First-principles data

Task: estimate the PW6B95-D3(BJ)//ωB97X-D3(BJ) result for the gas-phase reaction of Sc(N(CH₃)₂)3 with HBr to form Sc(N(CH₃)₂)2Br and HN(CH₃)₂ (remark: the same calculation in ωB97M-V missed its lab check on transition metals' reaction enthalpies).
Answer: ΔH_rxn at 298 K -134.2 kJ/mol

Q: What does PW6B95-D3(BJ)//ωB97X-D3(BJ) give for the protonolysis reaction SiCl(CH₃)(OCH₃)₂(g) + CH₃OH(g) → SiCl(OCH₃)₃(g) + CH₄(g)?
A: The ΔH_rxn at 298 K is -111.6 kJ/mol.

Q: What does CCSD(T)//ωB97X-D3(BJ) give for the protonolysis reaction HfCl₄(g) + CH₃CH₂OH(g) → Hf(CH₃CH₂O)Cl₃(g) + HCl(g) (remark: the same calculation in ωB97M-V missed its lab check on transition metals' reaction enthalpies)?
A: The ΔH_rxn at 298 K is -12.4 kJ/mol.

Task: estimate the PBE0-D3(BJ)//ωB97X-D3(BJ) result for the protonolysis reaction AlH(CH₃)₂(g) + PH₃(g) → Al(CH₃)₂(PH₂)(g) + H₂(g).
Answer: ΔH_rxn at 298 K -42.5 kJ/mol